{"compound": "the gas-phase insertion MoO2I2 + SiCl2 → MoO2(SiCl2I)I", "method": "PW6B95-D3(BJ)//ωB97X-D3(BJ)", "remark": "the same calculation in ωB97M-V missed its lab check on transition metals' reaction enthalpies; a species has a lower, rearranged form", "ΔH of reaction at 298 K [kJ/mol]": -102.0}
{"compound": "bare monoclinic HfO2(-111)", "system": "surface Hf atom (bonded to 6 O, and to Cl of the adsorbate; 1.0 Å below the adsorbate-free surface's top heavy atom; one of 2 alike) beside intact adsorbed MoO2Cl2, coverage 0.76 per nm²", "method": "r2SCAN ΔSCF on r2SCAN+rVV10 geometries", "remark": "its lab check passed, but had no case like this; its calibration, in a metal, may not carry over; less sure for a transition metal in a compound", "Hf 4f7/2 binding energy (referenced to the vacuum level of the adsorbate-free surface, calibrated to one measured line) [eV]": 21.70}
{"compound": "a-InGaZnO (In:Ga:Zn = 2:1:1)", "system": "In atom (bonded to 6 O; to 5 O without the defect; 3.16 Å from the defect) at interstitial H (charge -1; as H on metal; nearest metals In at 1.8 Å, Ga at 2.4 Å, In at 2.6 Å, In at 3.2 Å and Zn at 3.4 Å)", "method": "r²SCAN", "remark": "not checked against measurements; a learned potential made the glass; usually not the lowest form at this charge; includes a lasting rearrangement of the glass; without the cell's charged background, about 0.2 eV higher per unit of positive charge; with the core hole its sign may differ", "In 1s binding energy shift in the initial-state approximation, relative to the In mean in the pristine film [eV]": 0.39, "initial-state indium 1s core-electron binding energy minus that of the same atom without the defect [eV]": 0.10}
{"compound": "wet-etch reaction in which aqueous OH⁻ breaks the Ge-Ge bond of germanium modeled as a Ge(GeH₃)(OH)₂-GeH₃ cluster", "system": "microsolvated by 3 extra waters, 1 mol/L etchant, associative route", "method": "ωB97M-V/SMD//B3LYP-D4", "remark": "this method missed its lab check; ωB97M-V's barriers for Ge and SiGe are far above those from measured etch rates", "maximum Gibbs energy rise from the reactants or any minimum to a later transition state at 25 °C [kJ/mol]": 74.5, "log10 k (Eyring, per bond, k in s⁻¹, 25 °C, 1 M etchant)": -0.3, "log10 of the dilute-limit bimolecular TST rate constant per bond in M⁻¹ s⁻¹ at 25 °C": -0.3}
{"compound": "subsurface interstitial H under the Ni/Si-terminated NiSi(111) surface", "system": "axes b < a < c, the most weakly bound atom of an adsorbed layer of 10.4 H atoms/nm² (8 per cell), with the others left on the surface, most stable site 2.15 to 4.3 Å deep", "method": "rev-vdW-DF2", "H height above the topmost atoms of the clean surface [Å]": -3.79, "H–Ni nearest-neighbour distance [Å]": 1.65, "H–Si nearest-neighbour distance [Å]": 2.00, "d(H–H) to the nearest other atom of the adlayer [Å]": 5.33, "AIM atomic charge q_H [e]": -0.22}
{"compound": "bare Ge(100) with tilted surface dimers in a p(2×2) arrangement", "system": "etch step (*Ge)2(*GeF)GeF → the surface without it + GeF2(g) (GeF2 leaving, with its neighbour's F; once the site has reacted with 1 F2), in-plane supercell area: 1.28 nm2", "method": "rev-vdW-DF2//r2SCAN+rVV10", "remark": "r2SCAN+rVV10 missed its lab check on desorption; for the first to leave a perfect terrace", "energy of reaction with the products at infinite separation [eV]": 2.37, "desorption energy of the product molecule [eV]": 0.94}
{"compound": "reaction Ru(C2H5)Cp(CO)2* → RuCp(CO)2* + C2H5* on Ru(0001) precovered with 10.1 H per nm²", "system": "periodic surface cell of 1.59 square nanometres", "method": "rev-vdW-DF2", "remark": "this method missed its lab check on clean surfaces' barriers; the search may have missed a lower arrangement of the layer", "Ea from the adsorbed reactant [eV]": 0.53, "energy of the activated complex relative to the reactant in the gas phase [eV]": -1.93, "change in transition-state energy from the clean surface, with both energies relative to the gas [eV]": 0.45}
{"compound": "diamond cubic Si", "system": "B_Si-Fᵢ complex, charge 0, C1 but nearly Cs symmetry, local vibrational mode: the 2nd highest of 4, shared by the defect's B and F", "method": "HSE06 at r2SCAN's lattice", "harmonic wavenumber for a supercell of 64 lattice sites with single-k-point sampling [1/cm]": 646}